Relaxed structures from a DFT study of a Ga vacancy near the interface of pseudomorphic Al0.25Ga0.75N on GaN(0001)

They can include metastable forms and reference structures, such as a clean host or a free molecule. Learned potentials proposed many of the starting structures, and made any amorphous part.

A periodic cell (Al20Ga139N160, charge +4, net moment 1 μB), relaxed in r2SCAN:
319
Lattice="12.7344 0 0 0 11.0283 0 0 0 25.7721" pbc="T T T"
N 3.18 1.835 0.675
N 6.364 1.838 0.717
N 9.548 1.837 0.673
N 12.731 1.838 0.721
N 1.586 4.592 0.711
N 4.774 4.591 0.72
N 7.954 4.592 0.719
N 11.141 4.593 0.719
N 12.731 7.35 0.673
N 3.179 7.351 0.721
N 6.362 7.351 0.676
N 9.546 7.353 0.719
N 1.589 10.105 0.722
N 4.77 10.106 0.72
N 7.956 10.107 0.718
N 11.138 10.106 0.721
Ga 7.961 0.92 1.349
Ga 1.595 0.92 1.353
Ga 4.769 0.92 1.351
Ga 11.132 0.92 1.353
Ga 3.18 3.668 1.35
Ga 6.366 3.673 1.362
Ga 9.547 3.667 1.351
Ga 12.732 3.675 1.362
Ga 1.582 6.433 1.351
Ga 4.779 6.434 1.352
Ga 7.95 6.434 1.351
Ga 11.143 6.435 1.351
Ga 3.181 9.189 1.364
Ga 6.365 9.183 1.351
Ga 9.546 9.189 1.362
Ga 12.73 9.181 1.355
N 1.591 0.918 3.3
N 4.771 0.918 3.3
N 7.959 0.918 3.298
N 11.139 0.918 3.3
N 3.18 3.672 3.298
N 6.365 3.674 3.307
N 9.549 3.672 3.299
N 12.732 3.675 3.306
N 1.587 6.431 3.299
N 4.774 6.432 3.3
N 7.955 6.432 3.299
N 11.142 6.433 3.299
N 3.181 9.188 3.307
N 6.365 9.187 3.3
N 9.548 9.189 3.307
N 12.731 9.186 3.301
Ga 3.18 1.836 3.943
Ga 6.364 1.835 3.939
Ga 9.547 1.837 3.943
Ga 12.73 1.836 3.94
Ga 1.589 4.594 3.941
Ga 4.771 4.593 3.939
Ga 7.957 4.594 3.939
Ga 11.138 4.594 3.94
Ga 3.179 7.349 3.94
Ga 12.73 7.35 3.944
Ga 6.364 7.351 3.942
Ga 9.546 7.35 3.94
Ga 1.587 10.107 3.941
Ga 4.773 10.108 3.94
Ga 7.954 10.109 3.94
Ga 11.139 10.108 3.941
N 0.002 1.836 5.891
N 3.185 1.835 5.892
N 6.37 1.835 5.889
N 9.553 1.836 5.892
N 1.594 4.593 5.892
N 4.777 4.592 5.889
N 7.962 4.593 5.889
N 11.145 4.593 5.891
N 0.001 7.35 5.894
N 3.184 7.349 5.89
N 6.369 7.35 5.891
N 9.553 7.35 5.89
N 1.593 10.107 5.89
N 4.777 10.106 5.889
N 7.961 10.107 5.89
N 11.145 10.107 5.891
Ga 1.595 0.915 6.528
Ga 4.781 0.915 6.527
Ga 7.964 0.916 6.529
Ga 11.147 0.916 6.53
Ga 0.004 3.673 6.53
Ga 3.188 3.673 6.529
Ga 6.373 3.673 6.526
Ga 9.556 3.673 6.529
Ga 1.596 6.43 6.53
Ga 4.779 6.431 6.526
Ga 7.964 6.43 6.528
Ga 11.146 6.431 6.529
Ga 0.004 9.189 6.53
Ga 3.187 9.188 6.528
Ga 6.372 9.188 6.528
Ga 9.555 9.188 6.53
N 1.593 0.914 8.479
N 4.781 0.915 8.477
N 7.964 0.917 8.48
N 11.146 0.917 8.481
N 0.003 3.673 8.485
N 3.188 3.673 8.481
N 6.373 3.673 8.478
N 9.555 3.673 8.479
N 1.594 6.431 8.482
N 4.778 6.432 8.476
N 7.962 6.431 8.478
N 11.144 6.431 8.48
N 0.002 9.189 8.482
N 3.185 9.189 8.482
N 6.371 9.189 8.479
N 9.554 9.189 8.483
Ga 0.001 1.833 9.114
Ga 3.186 1.83 9.106
Ga 6.37 1.834 9.112
Ga 9.553 1.836 9.115
Ga 1.595 4.593 9.113
Ga 4.781 4.595 9.106
Ga 7.963 4.594 9.112
Ga 11.142 4.595 9.113
Ga -0.001 7.352 9.11
Ga 3.186 7.35 9.111
Ga 6.369 7.351 9.11
Ga 9.55 7.351 9.114
Ga 1.592 10.107 9.117
Ga 4.778 10.107 9.114
Ga 7.959 10.109 9.115
Ga 11.144 10.109 9.117
N 0.005 1.831 11.073
N 3.19 1.824 11.059
N 6.375 1.832 11.067
N 9.559 1.836 11.071
N 1.602 4.592 11.075
N 4.789 4.597 11.061
N 7.971 4.594 11.068
N 11.145 4.596 11.072
N 3.19 7.35 11.069
N 0.001 7.353 11.065
N 6.372 7.351 11.063
N 9.553 7.351 11.071
N 1.593 10.107 11.077
N 4.782 10.104 11.07
N 7.961 10.111 11.07
N 11.15 10.111 11.076
Ga 1.599 0.916 11.698
Ga 4.786 0.913 11.695
Ga 7.968 0.919 11.702
Ga 11.147 0.918 11.707
Ga 0.001 3.67 11.677
Ga 3.207 3.662 11.669
Ga 6.381 3.672 11.683
Ga 9.557 3.672 11.7
Ga 1.595 6.439 11.682
Ga 4.784 6.433 11.692
Ga 7.961 6.431 11.697
Ga 11.144 6.435 11.694
Ga 0.003 9.188 11.702
Ga 3.19 9.189 11.69
Ga 6.374 9.186 11.699
Ga 9.554 9.192 11.689
N 3.224 3.617 13.628
N 0.004 3.674 13.642
N 6.387 3.671 13.636
N 9.554 9.198 13.642
N 1.625 0.933 13.675
N 4.76 0.925 13.661
N 8.002 0.939 13.667
N 11.125 0.938 13.685
N 9.564 3.641 13.673
N 7.928 6.447 13.662
N 1.564 6.455 13.657
N 4.809 6.45 13.664
N 11.169 6.455 13.666
N 0.002 9.151 13.675
N 3.187 9.187 13.652
N 6.374 9.152 13.665
Al 3.202 1.821 14.238
Ga 1.638 4.577 14.156
Ga 4.801 4.59 14.243
Ga 11.144 4.605 14.25
Ga 3.19 7.349 14.249
Al 12.728 7.349 14.244
Ga 0.01 1.839 14.266
Ga 6.378 1.835 14.265
Al 9.558 1.838 14.263
Ga 7.97 4.595 14.268
Al 6.372 7.353 14.252
Ga 9.54 7.361 14.256
Ga 1.594 10.103 14.268
Ga 4.787 10.104 14.268
Ga 7.96 10.114 14.267
Ga 11.144 10.106 14.273
N 3.198 1.811 16.144
N 1.652 4.541 16.097
N 9.566 1.841 16.17
N 6.374 1.872 16.233
N 4.839 4.577 16.213
N 7.952 4.576 16.238
N 12.725 7.331 16.171
N 6.361 7.354 16.157
N 9.524 7.41 16.218
N 1.619 10.085 16.247
N 4.742 10.076 16.239
N 7.983 10.103 16.233
N 11.121 10.093 16.249
N 0.02 1.913 16.294
N 11.196 4.599 16.251
N 3.168 7.365 16.263
Al 0.083 3.75 16.66
Ga 1.588 6.356 16.669
Ga 1.615 0.917 16.811
Ga 4.787 0.909 16.817
Ga 7.969 0.928 16.831
Ga 11.145 0.928 16.816
Ga 3.229 3.649 16.753
Al 6.39 3.671 16.819
Ga 9.569 3.669 16.827
Ga 4.793 6.424 16.8
Ga 7.945 6.436 16.82
Ga 11.088 6.469 16.82
Ga 0.002 9.172 16.823
Al 3.182 9.181 16.809
Ga 6.371 9.184 16.826
Al 9.535 9.207 16.819
N 0.185 4.683 18.478
N 0.774 5.793 18.529
N 3.397 3.507 18.693
N 6.388 3.676 18.721
N 3.182 9.177 18.721
N 9.51 9.223 18.719
N 1.634 0.901 18.796
N 4.752 0.931 18.787
N 11.114 0.926 18.794
N 8 0.961 18.796
N 9.599 3.643 18.796
N 4.821 6.435 18.781
N 7.89 6.441 18.784
N 10.986 6.539 18.793
N 0.004 9.09 18.799
N 6.363 9.151 18.797
Al 3.195 1.778 19.43
Al 9.552 1.848 19.416
Ga 6.378 1.852 19.405
Ga 4.823 4.592 19.426
Ga 7.962 4.595 19.406
Ga 11.049 4.731 19.45
Al 12.524 7.333 19.444
Al 6.395 7.357 19.406
Ga 9.43 7.417 19.426
Ga 1.595 10.029 19.428
Ga 4.81 10.136 19.414
Ga 7.946 10.141 19.412
Ga 11.098 10.052 19.408
Ga 0.008 1.481 19.533
Ga 3.499 7.514 19.525
N 3.179 1.826 21.298
N 9.547 1.838 21.297
N 6.348 7.349 21.29
N 12.717 7.342 21.287
N 6.361 1.875 21.359
N 12.728 1.864 21.367
N 4.812 4.574 21.362
N 7.925 4.577 21.358
N 11.165 4.585 21.361
N 3.175 7.39 21.367
N 9.523 7.4 21.377
N 1.612 10.086 21.368
N 4.731 10.084 21.36
N 7.978 10.095 21.364
N 11.101 10.083 21.357
N 1.559 4.568 21.594
Ga 1.622 0.914 22.019
Ga 4.781 0.918 21.99
Ga 7.953 0.922 21.985
Ga 11.089 0.904 22.009
Ga 3.223 3.642 21.988
Al 6.375 3.668 21.983
Ga 9.529 3.662 21.99
Al 12.68 3.658 21.992
Ga 4.801 6.413 22.016
Ga 7.936 6.433 21.994
Ga 11.113 6.447 22.009
Ga 1.562 6.462 21.988
Al 3.176 9.215 22.009
Ga 6.364 9.18 21.988
Al 9.527 9.194 21.992
Ga 12.718 9.184 21.994
N 1.621 0.934 23.941
N 4.736 0.935 23.93
N 7.988 0.94 23.929
N 11.102 0.935 23.936
N 3.184 3.63 23.934
N 9.546 3.636 23.929
N 6.363 3.675 23.865
N 12.719 3.667 23.868
N 1.55 6.459 23.928
N 4.802 6.451 23.94
N 7.913 6.451 23.934
N 11.167 6.454 23.937
N 6.36 9.148 23.93
N 12.726 9.147 23.929
N 3.177 9.188 23.875
N 9.543 9.193 23.872
Ga 6.364 1.842 24.547
Ga 1.583 4.588 24.543
Ga 7.955 10.109 24.548
Al 3.185 1.83 24.562
Al 9.541 1.838 24.558
Ga 12.727 1.834 24.559
Ga 4.782 4.587 24.555
Ga 7.948 4.592 24.55
Ga 11.132 4.594 24.555
Ga 3.18 7.357 24.558
Al 6.364 7.354 24.561
Ga 9.535 7.361 24.552
Al 12.722 7.353 24.561
Ga 1.587 10.098 24.559
Ga 4.771 10.105 24.553
Ga 11.128 10.1 24.556

A periodic cell (Al20Ga139N160, charge +4, net moment 1 μB), relaxed in r2SCAN:
319
Lattice="12.7344 0 0 0 11.0283 0 0 0 25.7721" pbc="T T T"
N 0.018 1.847 0.693
N 3.201 1.839 0.664
N 6.386 1.836 0.722
N 9.569 1.836 0.67
N 1.608 4.592 0.682
N 4.793 4.589 0.713
N 7.98 4.591 0.719
N 11.172 4.587 0.692
N 0.018 7.349 0.67
N 6.386 7.348 0.675
N 3.198 7.351 0.722
N 9.571 7.35 0.717
N 1.608 10.105 0.719
N 4.789 10.104 0.721
N 7.979 10.105 0.718
N 11.16 10.107 0.719
Ga 1.613 0.924 1.353
Ga 4.787 0.92 1.36
Ga 7.983 0.918 1.362
Ga 11.156 0.924 1.354
Ga 0.021 3.675 1.364
Ga 3.2 3.668 1.355
Ga 6.387 3.672 1.371
Ga 9.573 3.667 1.355
Ga 1.602 6.43 1.358
Ga 4.802 6.431 1.363
Ga 7.972 6.433 1.363
Ga 11.163 6.428 1.356
Ga 0.015 9.183 1.365
Ga 3.199 9.191 1.378
Ga 6.385 9.181 1.362
Ga 9.566 9.188 1.373
N 1.602 0.921 3.295
N 4.782 0.92 3.301
N 7.974 0.919 3.303
N 11.155 0.921 3.297
N 0.013 3.676 3.301
N 3.191 3.674 3.295
N 6.378 3.676 3.308
N 9.566 3.674 3.297
N 1.6 6.429 3.297
N 4.787 6.432 3.302
N 7.969 6.433 3.303
N 11.156 6.429 3.297
N 0.011 9.185 3.304
N 3.192 9.188 3.312
N 6.378 9.188 3.303
N 9.563 9.189 3.31
Ga 0.011 1.838 3.946
Ga 3.192 1.838 3.948
Ga 6.378 1.836 3.944
Ga 9.563 1.838 3.949
Ga 1.603 4.593 3.949
Ga 4.784 4.593 3.946
Ga 7.972 4.594 3.945
Ga 11.154 4.593 3.947
Ga 0.01 7.348 3.95
Ga 3.192 7.349 3.947
Ga 9.563 7.349 3.946
Ga 6.378 7.352 3.949
Ga 1.601 10.111 3.947
Ga 4.787 10.109 3.946
Ga 7.969 10.109 3.946
Ga 11.153 10.111 3.946
N 0.005 1.841 5.897
N 3.186 1.84 5.898
N 6.371 1.838 5.893
N 9.557 1.84 5.899
N 1.595 4.595 5.899
N 4.777 4.594 5.895
N 7.965 4.594 5.895
N 11.149 4.594 5.898
N 0.005 7.35 5.899
N 3.185 7.351 5.896
N 6.371 7.352 5.895
N 9.557 7.351 5.896
N 1.596 10.113 5.896
N 4.779 10.11 5.894
N 7.963 10.11 5.894
N 11.148 10.113 5.895
Ga 1.593 0.921 6.533
Ga 4.779 0.919 6.527
Ga 7.961 0.919 6.527
Ga 11.148 0.921 6.532
Ga 0.004 3.676 6.537
Ga 3.186 3.678 6.534
Ga 6.37 3.675 6.526
Ga 9.555 3.678 6.533
Ga 1.596 6.431 6.534
Ga 4.779 6.433 6.527
Ga 7.962 6.433 6.526
Ga 11.146 6.431 6.533
Ga 0.004 9.192 6.525
Ga 3.188 9.191 6.527
Ga 6.37 9.191 6.528
Ga 9.554 9.191 6.526
N 1.585 0.924 8.495
N 4.773 0.921 8.484
N 7.954 0.921 8.483
N 11.144 0.924 8.494
N 3.176 3.68 8.495
N 6.363 3.677 8.485
N 9.55 3.681 8.495
N 12.731 3.678 8.504
N 1.59 6.43 8.496
N 4.773 6.434 8.483
N 7.954 6.435 8.483
N 11.139 6.43 8.494
N 3.182 9.192 8.486
N 6.364 9.192 8.484
N 9.547 9.193 8.484
N 12.732 9.192 8.482
Ga 3.184 1.838 9.107
Ga 6.363 1.84 9.111
Ga 9.543 1.838 9.104
Ga 12.732 1.842 9.126
Ga 1.587 4.595 9.125
Ga 4.773 4.599 9.107
Ga 7.952 4.599 9.107
Ga 11.14 4.595 9.124
Ga 3.186 7.354 9.107
Ga 6.363 7.355 9.107
Ga 9.542 7.354 9.104
Ga 12.731 7.356 9.103
Ga 1.589 10.11 9.106
Ga 4.775 10.113 9.109
Ga 7.953 10.112 9.107
Ga 11.139 10.109 9.104
N 3.18 1.84 11.071
N 6.356 1.841 11.078
N 9.536 1.839 11.068
N 12.727 1.846 11.118
N 1.577 4.595 11.118
N 4.764 4.601 11.073
N 7.944 4.601 11.074
N 11.136 4.594 11.115
N 3.182 7.354 11.074
N 6.356 7.354 11.071
N 9.534 7.354 11.069
N 12.725 7.361 11.067
N 1.583 10.112 11.072
N 4.771 10.117 11.075
N 7.945 10.114 11.072
N 11.134 10.111 11.069
Ga 1.602 0.914 11.688
Ga 4.768 0.922 11.702
Ga 7.943 0.92 11.693
Ga 11.116 0.914 11.681
Ga 3.189 3.67 11.687
Ga 6.352 3.679 11.689
Ga 9.52 3.67 11.682
Ga 12.723 3.68 11.719
Ga 4.771 6.434 11.698
Ga 7.943 6.438 11.694
Ga 1.584 6.456 11.68
Ga 11.129 6.456 11.677
Ga 3.181 9.195 11.679
Ga 6.357 9.19 11.695
Ga 9.535 9.194 11.677
Ga 12.725 9.198 11.688
N 3.18 9.198 13.641
N 9.527 9.198 13.639
N 1.632 0.927 13.67
N 4.729 0.945 13.682
N 7.969 0.941 13.668
N 11.079 0.927 13.659
N 3.185 3.637 13.669
N 9.504 3.638 13.66
N 6.339 3.679 13.657
N 4.794 6.443 13.68
N 1.553 6.484 13.658
N 7.909 6.452 13.671
N 11.149 6.482 13.653
N 6.351 9.156 13.67
N 12.721 9.168 13.664
N 12.716 3.683 13.846
Ga 12.721 1.738 14.205
Al 9.522 1.836 14.25
Ga 1.661 4.656 14.201
Ga 11.029 4.654 14.198
Al 12.715 7.371 14.238
Al 3.179 1.844 14.272
Ga 6.353 1.841 14.271
Ga 4.762 4.596 14.29
Ga 7.917 4.603 14.269
Ga 3.191 7.372 14.258
Al 6.351 7.357 14.258
Ga 9.515 7.371 14.259
Ga 1.59 10.094 14.261
Ga 4.769 10.116 14.266
Ga 7.937 10.116 14.262
Ga 11.117 10.097 14.258
Al 12.703 3.684 16.097
N 12.708 7.363 16.144
N 9.534 1.843 16.159
N 12.723 1.848 16.229
N 3.159 1.865 16.203
N 6.351 1.88 16.243
N 1.55 4.614 16.227
N 7.888 4.578 16.246
N 11.115 4.601 16.219
N 3.177 7.395 16.228
N 6.345 7.351 16.167
N 9.527 7.394 16.233
N 1.612 10.089 16.238
N 4.733 10.103 16.238
N 7.972 10.098 16.233
N 11.094 10.097 16.233
N 4.742 4.564 16.296
Ga 1.589 0.911 16.808
Ga 4.766 0.926 16.823
Ga 7.943 0.922 16.825
Ga 11.111 0.924 16.797
Al 6.329 3.672 16.835
Ga 9.511 3.668 16.798
Ga 4.764 6.44 16.83
Ga 7.931 6.44 16.82
Ga 1.567 6.463 16.78
Ga 11.125 6.456 16.791
Al 3.182 9.194 16.814
Ga 6.355 9.188 16.822
Al 9.527 9.198 16.808
Ga 12.715 9.194 16.81
Ga 3.1 3.686 16.859
N 6.311 3.67 18.74
N 1.559 6.713 18.707
N 3.204 9.195 18.721
N 9.532 9.201 18.712
N 1.639 0.906 18.787
N 4.744 0.948 18.792
N 7.992 0.948 18.794
N 11.102 0.95 18.775
N 9.528 3.635 18.776
N 4.806 6.443 18.807
N 7.917 6.448 18.793
N 11.162 6.471 18.772
N 6.369 9.152 18.79
N 12.714 9.168 18.789
N 3.01 3.678 19.001
Ga 6.372 1.839 19.417
Al 9.537 1.837 19.408
Ga 7.886 4.6 19.404
Ga 3.233 7.375 19.402
Al 6.37 7.362 19.405
Ga 9.496 7.401 19.401
Al 12.688 7.385 19.402
Ga 1.615 10.036 19.401
Ga 4.796 10.106 19.402
Ga 7.949 10.12 19.404
Ga 11.099 10.077 19.397
Ga 0.011 1.498 19.493
Al 3.197 1.732 19.451
Ga 4.798 4.633 19.474
Ga 10.839 4.773 19.48
N 1.785 3.967 19.625
N 1.73 4.152 20.887
N 0.009 1.819 21.345
N 3.231 1.766 21.309
N 9.568 1.832 21.286
N 11.209 4.574 21.314
N 0.002 7.346 21.28
N 6.388 7.344 21.29
N 11.11 10.084 21.347
N 6.393 1.872 21.366
N 4.875 4.583 21.393
N 7.962 4.571 21.352
N 3.228 7.396 21.354
N 9.571 7.38 21.35
N 1.642 10.068 21.355
N 4.78 10.078 21.353
N 8.009 10.084 21.355
Al 12.715 3.612 21.884
Ga 1.646 0.883 22.017
Ga 4.836 0.883 22.005
Ga 7.98 0.906 21.988
Ga 11.105 0.896 22.007
Ga 3.354 3.577 21.984
Ga 9.547 3.637 21.998
Al 6.426 3.66 22.002
Ga 4.831 6.44 22.016
Ga 7.968 6.432 21.988
Ga 11.155 6.453 22.008
Al 3.235 9.222 21.988
Ga 6.399 9.169 21.988
Al 9.552 9.181 21.986
Ga 12.725 9.226 21.993
Ga 1.611 6.76 22.063
N 0.052 3.683 23.754
N 1.648 0.928 23.931
N 4.768 0.931 23.935
N 8.019 0.934 23.926
N 11.131 0.937 23.928
N 3.207 3.63 23.891
N 9.585 3.632 23.92
N 6.399 3.669 23.873
N 7.947 6.447 23.925
N 11.197 6.446 23.922
N 1.578 6.451 23.911
N 4.834 6.451 23.94
N 0.017 9.143 23.921
N 6.389 9.144 23.928
N 3.203 9.184 23.862
N 9.572 9.184 23.862
Ga 0.025 1.844 24.534
Ga 1.616 4.576 24.526
Ga 11.182 4.584 24.532
Al 3.212 1.824 24.56
Ga 6.397 1.836 24.564
Al 9.569 1.832 24.565
Ga 4.816 4.589 24.558
Ga 7.982 4.593 24.562
Ga 3.234 7.365 24.577
Al 6.397 7.352 24.567
Ga 9.561 7.356 24.559
Al 12.733 7.355 24.574
Ga 1.617 10.094 24.565
Ga 4.8 10.1 24.564
Ga 7.983 10.103 24.556
Ga 11.15 10.101 24.563

A periodic cell (Al20Ga139N160, charge +4, net moment 1 μB), relaxed in r2SCAN:
319
Lattice="12.7344 0 0 0 11.0283 0 0 0 25.7721" pbc="T T T"
N 0.008 1.867 0.694
N 3.191 1.855 0.672
N 6.374 1.854 0.717
N 9.559 1.853 0.669
N 1.599 4.609 0.683
N 4.784 4.607 0.722
N 7.966 4.609 0.719
N 11.161 4.606 0.694
N 0.01 7.367 0.664
N 3.187 7.368 0.713
N 6.375 7.366 0.675
N 9.559 7.37 0.719
N 1.598 10.127 0.722
N 4.78 10.124 0.721
N 7.968 10.123 0.716
N 11.148 10.127 0.719
Ga 1.599 0.941 1.359
Ga 4.779 0.936 1.364
Ga 7.973 0.935 1.36
Ga 11.146 0.942 1.355
Ga 0.01 3.694 1.365
Ga 3.188 3.685 1.358
Ga 6.379 3.687 1.376
Ga 9.563 3.684 1.354
Ga 1.592 6.45 1.355
Ga 11.156 6.449 1.352
Ga 4.788 6.455 1.363
Ga 7.961 6.451 1.363
Ga 0.005 9.199 1.361
Ga 3.189 9.206 1.373
Ga 6.376 9.199 1.361
Ga 9.557 9.207 1.373
N 1.596 0.932 3.299
N 4.777 0.93 3.303
N 7.967 0.93 3.302
N 11.15 0.932 3.297
N 0.008 3.686 3.301
N 3.185 3.684 3.297
N 6.373 3.685 3.311
N 9.56 3.684 3.296
N 1.594 6.439 3.296
N 4.781 6.443 3.302
N 7.963 6.443 3.303
N 11.151 6.44 3.295
N 0.005 9.195 3.302
N 3.187 9.198 3.309
N 6.372 9.198 3.302
N 9.557 9.199 3.309
Ga 0.005 1.848 3.949
Ga 6.373 1.845 3.946
Ga 9.558 1.848 3.948
Ga 1.597 4.604 3.95
Ga 4.779 4.604 3.946
Ga 7.968 4.603 3.946
Ga 11.149 4.604 3.946
Ga 0.005 7.358 3.949
Ga 3.186 7.359 3.946
Ga 6.373 7.361 3.949
Ga 9.558 7.359 3.945
Ga 1.595 10.119 3.945
Ga 4.781 10.117 3.946
Ga 7.964 10.118 3.946
Ga 11.149 10.12 3.945
Ga 3.187 1.847 3.951
N 0.004 1.843 5.899
N 3.185 1.841 5.9
N 6.37 1.839 5.894
N 9.557 1.841 5.898
N 1.594 4.597 5.899
N 4.776 4.596 5.895
N 7.965 4.596 5.896
N 11.148 4.597 5.897
N 0.003 7.352 5.899
N 3.184 7.353 5.896
N 6.37 7.354 5.895
N 9.557 7.353 5.895
N 1.594 10.114 5.895
N 4.778 10.111 5.894
N 7.962 10.111 5.894
N 11.147 10.114 5.896
Ga 1.592 0.921 6.534
Ga 4.779 0.919 6.527
Ga 7.962 0.92 6.526
Ga 11.148 0.922 6.533
Ga 0.003 3.678 6.537
Ga 3.185 3.679 6.534
Ga 6.37 3.677 6.526
Ga 9.556 3.679 6.532
Ga 1.595 6.433 6.534
Ga 4.778 6.435 6.527
Ga 7.962 6.435 6.526
Ga 11.145 6.433 6.533
Ga 0.003 9.192 6.526
Ga 3.186 9.192 6.527
Ga 6.37 9.192 6.527
Ga 9.554 9.192 6.526
N 1.588 0.915 8.496
N 4.777 0.913 8.482
N 7.96 0.914 8.482
N 11.148 0.916 8.495
N 0.001 3.672 8.504
N 3.181 3.674 8.496
N 6.368 3.672 8.484
N 9.556 3.675 8.494
N 1.593 6.424 8.496
N 4.776 6.43 8.483
N 7.959 6.43 8.483
N 11.143 6.424 8.495
N 0.001 9.184 8.483
N 3.184 9.185 8.485
N 6.367 9.186 8.483
N 9.552 9.186 8.485
Ga 0.001 1.835 9.124
Ga 3.188 1.83 9.104
Ga 6.368 1.831 9.105
Ga 9.549 1.832 9.104
Ga 1.591 4.589 9.126
Ga 4.778 4.594 9.107
Ga 7.958 4.594 9.105
Ga 11.145 4.59 9.126
Ga 0.001 7.349 9.107
Ga 3.188 7.347 9.107
Ga 6.367 7.349 9.107
Ga 9.548 7.347 9.107
Ga 1.592 10.1 9.109
Ga 4.777 10.103 9.109
Ga 7.957 10.105 9.107
Ga 11.145 10.101 9.107
N -0.001 1.832 11.116
N 3.189 1.823 11.068
N 6.366 1.825 11.07
N 9.545 1.826 11.066
N 1.586 4.581 11.117
N 4.776 4.59 11.073
N 7.958 4.589 11.07
N 11.147 4.584 11.118
N -0.001 7.345 11.072
N 3.185 7.338 11.074
N 6.364 7.342 11.071
N 9.546 7.34 11.074
N 1.59 10.091 11.077
N 4.775 10.096 11.075
N 7.953 10.1 11.072
N 11.145 10.094 11.074
Ga 1.608 0.896 11.679
Ga 4.78 0.902 11.691
Ga 7.953 0.906 11.691
Ga 11.124 0.898 11.681
Ga -0.001 3.664 11.719
Ga 3.201 3.655 11.68
Ga 6.367 3.663 11.677
Ga 9.533 3.657 11.681
Ga 1.592 6.44 11.687
Ga 4.776 6.426 11.697
Ga 7.951 6.425 11.693
Ga 11.14 6.442 11.688
Ga -0.001 9.178 11.7
Ga 3.188 9.174 11.689
Ga 6.365 9.176 11.696
Ga 9.543 9.181 11.68
N 6.366 3.655 13.638
N 9.537 9.179 13.641
N 1.639 0.897 13.656
N 4.749 0.912 13.665
N 7.984 0.922 13.665
N 11.09 0.902 13.658
N 3.207 3.613 13.658
N 9.526 3.62 13.659
N 4.796 6.438 13.679
N 7.919 6.436 13.669
N 1.561 6.454 13.669
N 11.165 6.465 13.67
N 6.363 9.138 13.67
N 12.732 9.134 13.683
N 3.187 9.162 13.657
N 12.732 3.658 13.846
Ga -0.001 1.713 14.198
Al 3.196 1.807 14.241
Al 9.536 1.817 14.248
Ga 1.682 4.624 14.2
Ga 11.05 4.633 14.205
Ga 6.364 1.819 14.262
Ga 4.795 4.583 14.258
Ga 7.937 4.584 14.261
Al 0.002 7.338 14.271
Ga 3.185 7.337 14.289
Al 6.36 7.341 14.258
Ga 9.525 7.353 14.262
Ga 1.6 10.071 14.267
Ga 4.777 10.088 14.27
Ga 7.947 10.099 14.262
Ga 11.128 10.074 14.262
N 3.184 1.804 16.146
Al 12.728 3.648 16.097
N 0 1.815 16.22
N 9.55 1.824 16.158
N 6.361 1.854 16.235
N 1.59 4.549 16.226
N 4.81 4.562 16.227
N 7.925 4.562 16.235
N 11.147 4.58 16.228
N 0.011 7.314 16.202
N 6.353 7.335 16.166
N 9.539 7.378 16.236
N 1.622 10.063 16.244
N 4.731 10.057 16.244
N 7.98 10.081 16.233
N 11.109 10.068 16.238
N 3.144 7.335 16.294
Ga 1.61 0.893 16.794
Ga 4.774 0.889 16.817
Ga 7.955 0.906 16.822
Ga 11.123 0.9 16.795
Ga 3.198 3.634 16.78
Al 6.365 3.654 16.812
Ga 9.538 3.651 16.798
Ga 4.778 6.413 16.829
Ga 7.94 6.423 16.817
Ga 11.127 6.435 16.807
Al 3.176 9.154 16.833
Ga 6.364 9.168 16.826
Al 9.535 9.183 16.812
Ga 12.733 9.17 16.817
Ga 1.562 6.354 16.858
N 3.406 3.498 18.706
N 6.375 3.659 18.718
N 3.172 9.134 18.739
N 9.535 9.204 18.715
N 1.641 0.91 18.777
N 4.751 0.9 18.79
N 8 0.944 18.79
N 11.107 0.94 18.774
N 9.557 3.635 18.775
N 4.802 6.44 18.806
N 7.915 6.446 18.79
N 11.15 6.483 18.785
N 0.001 9.146 18.792
N 6.37 9.142 18.794
N 1.506 6.281 19
Al 3.206 1.77 19.405
Ga 6.37 1.828 19.396
Al 9.542 1.838 19.406
Ga 4.821 4.606 19.401
Ga 7.912 4.6 19.398
Al 6.367 7.356 19.405
Ga 9.484 7.408 19.406
Ga 1.619 10.044 19.416
Ga 4.782 10.076 19.401
Ga 7.947 10.121 19.403
Ga 11.105 10.074 19.402
Ga 0.013 1.499 19.483
Ga 10.853 4.779 19.494
Ga 3.238 7.342 19.473
Al 12.646 7.404 19.45
N 1.147 5.072 19.624
N 1.275 4.935 20.885
N 3.186 1.841 21.283
N 0.015 1.906 21.318
N 9.55 1.862 21.284
N 7.94 4.599 21.348
N 11.138 4.615 21.345
N 6.371 7.362 21.291
N 12.695 7.431 21.307
N 11.102 10.131 21.349
N 6.372 1.895 21.354
N 4.839 4.605 21.353
N 3.22 7.438 21.392
N 9.544 7.418 21.354
N 1.628 10.119 21.363
N 4.753 10.1 21.355
N 7.99 10.107 21.355
Al 12.67 3.693 21.887
Ga 1.621 0.933 22.013
Ga 4.822 0.895 21.99
Ga 7.965 0.929 21.983
Ga 11.097 0.942 21.999
Al 6.42 3.685 21.984
Ga 9.518 3.667 22.007
Ga 4.809 6.469 22.016
Ga 7.953 6.46 21.991
Ga 11.128 6.503 22.018
Ga 1.588 6.626 21.984
Al 3.204 9.239 22.003
Ga 6.381 9.19 21.987
Al 9.541 9.219 21.986
Ga 12.718 9.255 22.006
Ga 3.481 3.525 22.066
N 0.033 3.716 23.756
N 1.631 0.963 23.927
N 4.747 0.959 23.922
N 8.002 0.96 23.922
N 11.121 0.97 23.92
N 3.195 3.655 23.912
N 6.377 3.695 23.86
N 9.563 3.655 23.928
N 1.562 6.474 23.89
N 4.82 6.473 23.94
N 7.932 6.471 23.927
N 11.18 6.477 23.931
N 0.004 9.179 23.932
N 3.187 9.216 23.874
N 6.374 9.169 23.927
N 9.56 9.214 23.863
Ga 0.01 1.878 24.534
Ga 1.589 4.623 24.527
Ga 11.161 4.615 24.534
Al 3.191 1.835 24.576
Ga 6.38 1.86 24.558
Al 9.554 1.856 24.564
Ga 4.816 4.628 24.577
Ga 7.966 4.617 24.562
Al 0 7.38 24.559
Ga 3.198 7.384 24.558
Al 6.382 7.377 24.568
Ga 9.549 7.385 24.562
Ga 1.6 10.123 24.568
Ga 4.784 10.121 24.563
Ga 7.969 10.127 24.555
Ga 11.14 10.13 24.563
